orthorhombic PbHfS₃ (space group Pnma, no. 62) was studied in r²SCAN+rVV10, where its theoretical band gap equals 1.58 eV.
Within r²SCAN, tetragonal NbSiAs (0 0 1) (space group P4/nmm, no. 129) is found to have a work function of 5.16 eV.
Pᵢ in orthorhombic Mn₂FeGe₃ (space group Cmmm, no. 65) was studied in r²SCAN, where its change of the cell's net moment with one P atom added equals 1.01 μB.
Within r²SCAN, trigonal Hf₆CO₂ (space group P-31m, no. 162) is found to have a density of 13.22 g/cm³, an energy above competing phases of 90 meV/atom, a cohesive energy of 7.18 eV/atom and a states at Fermi level of 0.72 per eV per atom.
Within r²SCAN+rVV10, hexagonal barium germanate (10-10) (space group P6₃/mmc, no. 194) (remark: the crystal distorts in a learned potential) is found to have a semilocal ionisation energy of 4.48 eV and a semilocal electron affinity of -0.04 eV.
Within r²SCAN, ScPdZn (space group Cmcm) is found to have a density of 7.03 g/cm³, an energy above competing phases of -41 meV/atom, a cohesive energy of 3.93 eV/atom and a states at Fermi level of 0.53 per eV per atom.
Within r²SCAN, Ti3Cu4Ga4 (space group Immm) is found to have a shear modulus of 60 GPa and a Young's modulus of 156 GPa.
Within r²SCAN, Ir4Ge (space group Cmmm) is found to have a net magnetic moment of 0.00 μB/atom.
Within r²SCAN, orthorhombic TbAgGa₂ (space group Cmcm, no. 63) (remark: 4f moments left out) is found to have a net magnetic moment of 0.00 μB/atom.
Within GGA-PBEsol, tetragonal HfZr₄N₄ (space group I4/m, no. 87) is found to have a shear modulus of 123 GPa and a Young's modulus of 313 GPa.
trigonal Cu₁₂TaO₄(PO₄)₃ (space group P3m1, no. 156) was studied in r²SCANh, where its theoretical band gap with spin-orbit coupling equals 1.04 eV, its density equals 5.68 g/cm³ and its energy above competing phases equals 149 meV/atom.
Within an optimally tuned hybrid (PBE-based, with a spin-orbit correction), tetragonal Rb₂(N₃)Br (space group P4/mbm, no. 127) is found to have a theoretical excess of the least direct gap over the band gap, by the optimally tuned hybrid of 0.00 eV.